We ran r2SCAN meta-GGA on La₃CuAu₃ in Imm2 and found that its unscreened Drude plasma energy is 3.21 eV, its minimum Drude plasma frequency over polarization directions is 2.71 eV, its lowest plasmon excitation energy is 11.62 eV, its plasmonic quality factor −ε1/ε2 at 633 nm is 0.70, its solar absorptivity of the opaque material is 38 % and its visible light transmittance of a 10 nm film is 41 %. We ran r2SCAN+rVV10 on Ba5SiAt4 in I4/m and found that its unscreened Drude plasma energy is 2.69 eV, its minimum Drude plasma frequency over polarization directions is 2.55 eV, its lowest plasmon excitation energy is 9.92 eV, its solar absorptivity of the opaque material is 71 %, its visible light transmittance of a 10 nm film is 67 % and its energy width ΔE of the hyperbolic window is 0.00 eV. When Ta₂Nb₃Au in P4/mmm is calculated with r2SCAN meta-GGA, the unscreened Drude plasma energy is 5.13 eV, the minimum Drude plasma frequency over polarization directions is 4.13 eV, the lowest plasmon excitation energy is 15.17 eV, the plasmonic quality factor −ε1/ε2 at 633 nm is 0.29, the solar absorptivity of the opaque material is 34 % and the visible light transmittance of a 10 nm film is 24 %. We ran r2SCAN meta-GGA on Ti₆MnP₂ in P6̄2m and found that its unscreened Drude plasma energy is 2.60 eV, its minimum Drude plasma frequency over polarization directions is 1.90 eV, its lowest plasmon excitation energy is 18.47 eV, its plasmonic quality factor −ε1/ε2 at 633 nm is 0.14, its solar absorptivity of the opaque material is 41 % and its visible light transmittance of a 10 nm film is 23 %. When Sr₅Au₂In in I4/mcm is calculated with r2SCAN meta-GGA, the unscreened Drude plasma energy is 2.24 eV, the minimum Drude plasma frequency over polarization directions is 2.01 eV, the lowest plasmon excitation energy is 3.31 eV, the optical transparency window width ΔE above the plasmon is 0.00 eV, the plasmonic quality factor −ε1/ε2 at 633 nm is 0.56 and the solar absorptivity of the opaque material is 38 %. When TiVMoZn in P4mm is calculated with r2SCAN meta-GGA, the unscreened Drude plasma energy is 3.15 eV, the minimum Drude plasma frequency over polarization directions is 2.36 eV, the lowest plasmon excitation energy is 15.53 eV, the solar absorptivity of the opaque material is 41 %, the visible light transmittance of a 10 nm film is 15 % and the energy width ΔE of the hyperbolic window is 0.00 eV. When BaMg₂In₄Ga in R3̄m is calculated with r2SCAN meta-GGA, the unscreened Drude plasma energy is 5.32 eV, the minimum Drude plasma frequency over polarization directions is 2.76 eV, the lowest plasmon excitation energy is 10.63 eV, the plasmonic quality factor −ε1/ε2 at 633 nm is 0.67, the solar absorptivity of the opaque material is 25 % and the visible light transmittance of a 10 nm film is 17 %. We ran r2SCAN meta-GGA on Mg₃Rh₂IrIn₃ in P6̄2m and found that its unscreened Drude plasma energy is 4.91 eV, its minimum Drude plasma frequency over polarization directions is 3.83 eV, its lowest plasmon excitation energy is 14.19 eV, its solar absorptivity of the opaque material is 41 %, its visible light transmittance of a 10 nm film is 31 % and its energy width ΔE of the hyperbolic window is 0.00 eV. When MoMnCo₂ in Fm3̄m is calculated with r2SCAN meta-GGA, the unscreened Drude plasma energy is 3.35 eV, the lowest plasmon excitation energy is 15.52 eV, the solar absorptivity of the opaque material is 41 %, the visible light transmittance of a 10 nm film is 10 % and the average interband ε₂ between 800 and 2500 nm is 28. We ran r2SCAN meta-GGA on Sc₃ON₂ in Immm and found that its unscreened Drude plasma energy is 5.22 eV, its minimum Drude plasma frequency over polarization directions is 5.12 eV, its lowest plasmon excitation energy is 2.15 eV, its optical transparency window width ΔE above the plasmon is 1.13 eV, its plasmonic quality factor −ε1/ε2 at 633 nm is 1.9 and its solar absorptivity of the opaque material is 39 %. We ran r2SCAN meta-GGA on Pd₂Pt₄Ag in C2/m and found that its unscreened Drude plasma energy is 4.04 eV, its minimum Drude plasma frequency over polarization directions is 3.59 eV, its plasmonic quality factor −ε1/ε2 at 633 nm is 0.99, its solar absorptivity of the opaque material is 23 %, its visible light transmittance of a 10 nm film is 20 % and its energy width ΔE of the hyperbolic window is 0.00 eV. When CaRuRhP2 in I-4m2 is calculated with r2SCAN meta-GGA, the unscreened Drude plasma energy is 3.85 eV, the minimum Drude plasma frequency over polarization directions is 3.59 eV, the lowest plasmon excitation energy is 18.12 eV, the solar absorptivity of the opaque material is 48 %, the visible light transmittance of a 10 nm film is 26 % and the energy width ΔE of the hyperbolic window is 0.00 eV. We ran r2SCAN meta-GGA on ScIr5P in P4/mmm and found that its unscreened Drude plasma energy is 5.04 eV, its minimum Drude plasma frequency over polarization directions is 4.68 eV, its solar absorptivity of the opaque material is 39 %, its visible light transmittance of a 10 nm film is 21 %, its energy width ΔE of the hyperbolic window is 0.00 eV and its average interband ε₂ between 800 and 2500 nm is 45. We ran r2SCAN meta-GGA on ZrPd₂Pt in Cmcm and found that its unscreened Drude plasma energy is 3.31 eV, its minimum Drude plasma frequency over polarization directions is 2.79 eV, its lowest plasmon excitation energy is 22.83 eV, its solar absorptivity of the opaque material is 45 %, its visible light transmittance of a 10 nm film is 12 % and its energy width ΔE of the hyperbolic window is 0.00 eV. When Ca₃In₄Al₂ in C2/m is calculated with r2SCAN meta-GGA, the unscreened Drude plasma energy is 3.24 eV, the minimum Drude plasma frequency over polarization directions is 2.72 eV, the lowest plasmon excitation energy is 12.05 eV, the plasmonic quality factor −ε1/ε2 at 633 nm is 0.04, the solar absorptivity of the opaque material is 41 % and the visible light transmittance of a 10 nm film is 19 %. We ran r2SCAN meta-GGA on Cu2Au7 in P-62m and found that its unscreened Drude plasma energy is 7.26 eV, its minimum Drude plasma frequency over polarization directions is 6.71 eV, its plasmonic quality factor −ε1/ε2 at 633 nm is 1.1, its solar absorptivity of the opaque material is 23 %, its visible light transmittance of a 10 nm film is 40 % and its energy width ΔE of the hyperbolic window is 0.00 eV. We ran r2SCAN meta-GGA on Cu3GeSe3S in Cm and found that its unscreened Drude plasma energy is 2.95 eV, its minimum Drude plasma frequency over polarization directions is 2.88 eV, its lowest plasmon excitation energy is 18.19 eV, its solar absorptivity of the opaque material is 68 %, its visible light transmittance of a 10 nm film is 62 % and its energy width ΔE of the hyperbolic window is 0.00 eV. We ran r2SCAN meta-GGA on BaRhP in P2₁3 and found that its unscreened Drude plasma energy is 2.27 eV, its lowest plasmon excitation energy is 12.15 eV, its solar absorptivity of the opaque material is 53 %, its visible light transmittance of a 10 nm film is 27 % and its average interband ε₂ between 800 and 2500 nm is 22. When Y₄RhAl₁₂ in Im3̄m is calculated with r2SCAN meta-GGA, the unscreened Drude plasma energy is 3.47 eV, the lowest plasmon excitation energy is 15.13 eV, the solar absorptivity of the opaque material is 40 %, the visible light transmittance of a 10 nm film is 18 % and the average interband ε₂ between 800 and 2500 nm is 42. When Ca4MgAu in C2/c is calculated with r2SCAN meta-GGA, the unscreened Drude plasma energy is 3.25 eV, the minimum Drude plasma frequency over polarization directions is 3.02 eV, the lowest plasmon excitation energy is 4.39 eV, the optical transparency window width ΔE above the plasmon is 0.00 eV, the plasmonic quality factor −ε1/ε2 at 633 nm is 1.8 and the solar absorptivity of the opaque material is 24 %. We ran r2SCAN meta-GGA on La₂IrPd₃Sb₄ in P4̄m2 and found that its unscreened Drude plasma energy is 3.53 eV, its minimum Drude plasma frequency over polarization directions is 2.76 eV, its lowest plasmon excitation energy is 14.27 eV, its solar absorptivity of the opaque material is 45 %, its visible light transmittance of a 10 nm film is 31 % and its energy width ΔE of the hyperbolic window is 0.00 eV. We ran r2SCAN meta-GGA on Sc₃Ru₂Cd in P4/mmm and found that its unscreened Drude plasma energy is 5.28 eV, its minimum Drude plasma frequency over polarization directions is 5.11 eV, its lowest plasmon excitation energy is 11.97 eV, its solar absorptivity of the opaque material is 44 %, its visible light transmittance of a 10 nm film is 32 % and its energy width ΔE of the hyperbolic window is 0.00 eV. We ran r2SCAN meta-GGA on Ni₇Ge₄ in P6̄m2 and found that its unscreened Drude plasma energy is 4.93 eV, its minimum Drude plasma frequency over polarization directions is 3.46 eV, its lowest plasmon excitation energy is 19.42 eV, its plasmonic quality factor −ε1/ε2 at 633 nm is 0.19, its solar absorptivity of the opaque material is 42 % and its visible light transmittance of a 10 nm film is 35 %. When Y3MgO in Pm-3m is calculated with r2SCAN meta-GGA, the unscreened Drude plasma energy is 3.01 eV, the lowest plasmon excitation energy is 8.84 eV, the solar absorptivity of the opaque material is 49 %, the visible light transmittance of a 10 nm film is 24 % and the average interband ε₂ between 800 and 2500 nm is 22. When Yb4Rh7Sb6 in Im-3m is calculated with r2SCAN meta-GGA, the unscreened Drude plasma energy is 2.03 eV, the solar absorptivity of the opaque material is 46 %, the visible light transmittance of a 10 nm film is 26 % and the average interband ε₂ between 800 and 2500 nm is 36. When Sc6RuSn2 in P-62m is calculated with r2SCAN meta-GGA, the unscreened Drude plasma energy is 1.78 eV, the minimum Drude plasma frequency over polarization directions is 1.34 eV, the lowest plasmon excitation energy is 14.04 eV, the solar absorptivity of the opaque material is 49 %, the visible light transmittance of a 10 nm film is 29 % and the energy width ΔE of the hyperbolic window is 0.00 eV. We ran r2SCAN meta-GGA on ScV₃B₈ in P6/mmm and found that its unscreened Drude plasma energy is 4.35 eV, its minimum Drude plasma frequency over polarization directions is 3.60 eV, its lowest plasmon excitation energy is 23.38 eV, its plasmonic quality factor −ε1/ε2 at 633 nm is 0.01, its solar absorptivity of the opaque material is 40 % and its visible light transmittance of a 10 nm film is 22 %. We ran r2SCAN meta-GGA on SrPdAu₄In in I4̄m2 and found that its unscreened Drude plasma energy is 4.20 eV, its minimum Drude plasma frequency over polarization directions is 3.61 eV, its plasmonic quality factor −ε1/ε2 at 633 nm is 0.53, its solar absorptivity of the opaque material is 37 %, its visible light transmittance of a 10 nm film is 28 % and its energy width ΔE of the hyperbolic window is 0.00 eV. When Ti₄SiP in P4/mcc is calculated with r2SCAN meta-GGA, the unscreened Drude plasma energy is 3.13 eV, the minimum Drude plasma frequency over polarization directions is 2.13 eV, the lowest plasmon excitation energy is 18.88 eV, the solar absorptivity of the opaque material is 43 %, the visible light transmittance of a 10 nm film is 23 % and the energy width ΔE of the hyperbolic window is 0.00 eV. When Ba₂PtAg₃ in Fmmm is calculated with r2SCAN meta-GGA, the unscreened Drude plasma energy is 3.61 eV, the minimum Drude plasma frequency over polarization directions is 2.83 eV, the lowest plasmon excitation energy is 7.63 eV, the solar absorptivity of the opaque material is 52 %, the visible light transmittance of a 10 nm film is 38 % and the energy width ΔE of the hyperbolic window is 0.00 eV. We ran r2SCAN meta-GGA on HfTi3Fe4 in P4/mmm and found that its unscreened Drude plasma energy is 3.19 eV, its lowest plasmon excitation energy is 10.26 eV, its solar absorptivity of the opaque material is 45 %, its visible light transmittance of a 10 nm film is 12 %, its energy width ΔE of the hyperbolic window is 0.00 eV and its average interband ε₂ between 800 and 2500 nm is 20. When Sc₂AgAl₂ in P4/mbm is calculated with r2SCAN meta-GGA, the unscreened Drude plasma energy is 3.21 eV, the minimum Drude plasma frequency over polarization directions is 2.94 eV, the lowest plasmon excitation energy is 13.12 eV, the plasmonic quality factor −ε1/ε2 at 633 nm is 0.05, the solar absorptivity of the opaque material is 43 % and the visible light transmittance of a 10 nm film is 27 %.